monoclinic Cs$_3$Ce$_2$ScTe$_6$ [C2/m, No. 12] was studied in r2SCAN+rVV10, where its conduction-band density-of-states effective mass equals 2.7 mₑ, its N$_c$ at 300 K equals 1.1e+20 cm^-3, its separation between the lowest conduction band and the next one of the same spin equals 0.02 eV, its density-of-states mass m$_d$* for holes equals 28 mₑ, its effective DOS N$_v$ (T = 300 K) equals 3.8e+21 cm^-3 and its ΔE to next VB (same spin) equals 0.74 eV.
Within DFT-r2SCAN, orthorhombic La$_3$Co$_3$In [Cmcm, No. 63] is found to have a La 5d PDOS at E$_F$ (states/eV/La atom) of 0.55, a La 4f PDOS at E$_F$ (states/eV/La atom) of 0.075, a Co 3d PDOS at E$_F$ (states/eV/Co atom) of 0.70, an In 5s PDOS at E$_F$ (states/eV/In atom) of 0.032 and an In 5p PDOS at E$_F$ (states/eV/In atom) of 0.56.
Within DFT-HSE06, orthorhombic B$_3$N$_3$H$_3$Br$_3$ [Pnma, No. 62] is found to have a calculated direct band gap of 6.21 eV and a bandgap calculated with spin–orbit coupling (SOC) of 6.14 eV.
The 151Eu nuclear gamma resonance (NGR) spectrum of monoclinic EuNpO$_4$ [C2/c, No. 15] was studied in DFT-r2SCAN, where its Eu isomer shift relative to EuF$_3$ equals 0.3 mm/s.
Within DFT-r2SCAN, orthorhombic Sc$_6$Zn$_2$Al [Immm, No. 71] is found to have a net magnetic moment μ of 0.00 μB per atom.
Within DFT-r2SCAN, Y4Ru2In5 [P2/m] is found to have an E$_f$ of -0.48 eV/atom.
Within DFT-r2SCAN, rhombohedral Ca$_3$Zn$_8$Al [R3m, No. 160] is found to have a free-carrier plasma frequency of 4.43 eV, a square root of the mean-square Fermi velocity of 6.17 ×10⁵ m/s, an electrical resistivity times electron MFP of 16.8 ×10⁻¹⁶ Ω m², a plasma frequency along the direction where it is lowest of 4.42 eV, a largest principal plasma frequency of 4.44 eV and a ρ$_{0λ}$ along the best axis of 16.1 ×10⁻¹⁶ Ω m².
Sc2Ni2Zn [P4/mbm] was studied in DFT-r2SCAN, where its 400–700 nm absorption cross section per volume of a sphere in water in the small-particle limit equals 17 μm²/μm³ and its 700–1350 nm absorption cross section per volume of a sphere in water in the small-particle limit equals 4.5 μm²/μm³.
orthorhombic CaHf$_2$N$_3$ [Immm, No. 71] was studied in DFT-r2SCAN, where its Hf–N nearest-neighbor distance equals 2.04 Å and its Ca–N nearest-neighbor distance equals 2.80 Å.
orthorhombic Ba$_2$Ni$_3$Si$_5$ [Ibam, No. 72] was studied in DFT-r2SCAN, where its Re ε$_r$ at 633 nm wavelength equals 3.8 and its imaginary permittivity ε″ at 633 nm equals 14.
Within r2SCAN shifted to the HSE06 gap, LiHgPO4 [P-421m, tetragonal] is found to have a photon energy at which the direct absorption coefficient reaches 1 μm⁻¹ of 4.94 eV, a calculated blueshift of the absorption onset from the bandgap of 1.30 eV, a photon energy at which the direct absorption coefficient reaches 10 μm⁻¹ of 5.45 eV, a direct optical absorption coefficient α at λ = 589 nm of 0.00 per μm and an ideal solar cell efficiency η (thickness L = 0.5 μm, direct absorption) of 0.0 %.
Within r2SCAN shifted to the HSE06 gap, orthorhombic NaCe$_3$S$_6$ [Cmc2$_1$, No. 36] is found to have a refractive index at 589 nm for light polarized along a of 3.18, a refractive index n$_b$ at 589 nm of 3.35 and a refractive index n in the crystallographic c direction at λ = 589 nm of 3.00.
tetragonal TiVNi [P4/nmm, No. 129] was studied in DFT-r2SCAN, where its CIELAB lightness L* equals 78, its color coordinate a* equals 2, its CIELAB yellow-blue coordinate b* equals 1 and its CIE 1976 a,b chroma equals 2.
Within DFT-r2SCAN, tetragonal TiVW$_6$ [P4/mmm, No. 123] is found to have a shear modulus of elasticity of 104 GPa, an elastic modulus of 276 GPa, a Poisson's coefficient ν of 0.33, a crystallographic density D$_x$ of 16.1 g/cm3, a B of 276 GPa and an elastic anisotropy (universal index) of 0.10.
Within DFT-r2SCAN, hexagonal LaFe$_2$Al$_9$ [P6/mmm, No. 191] is found to have an E$_f$ of -0.29 eV/atom.
monoclinic CaZn(TeO$_3$)$_2$ [C2/c, No. 15] was studied in r2SCAN+rVV10, where its formation energy relative to the convex hull equals 77 meV per atom, its E$_{coh}$ per atom equals 4.31 eV/atom, its crystallographic density D$_x$ equals 4.50 g/cm3 and its formation energy per atom including spin-orbit coupling equals -1.701 eV/atom.
Within DFT-r2SCAN, CaRuZn3 [Cmcm] is found to have a volume per atom of 17.7 Å³/atom.
Within DFT-r2SCAN, tetragonal Pd$_4$Ag$_3$Zn [I4/mmm, No. 139] is found to have a volume per atom of 15.6 Å³/atom.
Ti4Rh5In [P4/mmm] was studied in DFT-r2SCAN, where its D(E$_F$) equals 0.98 per eV per atom.
Within DFT-HSE06, layered lithium cobalt oxide [R-3m] is found to have a calculated direct band gap of 4.31 eV and a bandgap calculated with spin–orbit coupling (SOC) of 4.23 eV.
cubic In$_7$GeIrO$_8$ [F$\bar{4}$3m, No. 216] was studied in DFT-r2SCAN, where its formation energy relative to the convex hull equals 0.0 meV per atom, its E$_{coh}$ per atom equals 4.50 eV/atom, its crystallographic density D$_x$ equals 7.57 g/cm3 and its formation energy per atom including spin-orbit coupling equals -1.527 eV/atom.
Within r2SCAN+rVV10, hexagonal ordered Ba$_{1.5}$Sr$_{1.5}$BiN [P6$_3$/mmc, No. 194] is found to have a mean Ba Bader volume of 28.4 Å3, a mean Sr Bader volume of 21.2 Å3, a mean Bi Bader volume of 59.5 Å3 and a mean N Bader volume of 19.8 Å3.
tetragonal VNiPd$_2$ [I4/mmm, No. 139] was studied in DFT-r2SCAN (remark: metallic, and in good metals electrons carry most of the heat), where its K/μ equals 2.13, its P-wave velocity V$_P$ equals 5.60 km/s, its S-wave velocity V$_S$ equals 3.01 km/s, its mean sound speed equals 3.36 km/s, its Θ$_D$ equals 422 K and its minimum lattice thermal conductivity equals 1.2 W m-1 K-1.
tetragonal Ca$_2$PtAu$_3$Sn$_4$ [P$\bar{4}$m2, No. 115] was studied in DFT-r2SCAN, where its free-carrier plasma frequency equals 5.31 eV, its square root of the mean-square Fermi velocity equals 7.84 ×10⁵ m/s, its electrical resistivity times electron MFP equals 14.1 ×10⁻¹⁶ Ω m², its plasma frequency along the direction where it is lowest equals 4.56 eV, its largest principal plasma frequency equals 5.64 eV and its ρ$_{0λ}$ along the best axis equals 12.3 ×10⁻¹⁶ Ω m².